Calculated properties

* NbN (niobium nitride) (No. 187), Cl_i diffusion, in its equilibrium configuration Cl kicks out a host N and occupies its site, at the rate-limiting transition state for 3D diffusion, Cl coordinated by 1 N and 1 Nb, host N displaced off-lattice: DFT (r2SCAN) vibrational energy ħω of Cl in the fixed host (lower of two modes across the path) 51 meV, vibrational energy ħω of Cl in the fixed host (higher of two modes across the path) 72 meV
* Fe (Im-3m), Cl migration by the interstitial mechanism, ferromagnetic, at the highest saddle for diffusion in three dimensions, Cl next to 6 Fe: RPBE vibrational energy ħω of Cl in the fixed host (lower of two modes across the path) 41 meV, vibrational energy ħω of Cl in the fixed host (higher of two modes across the path) 58 meV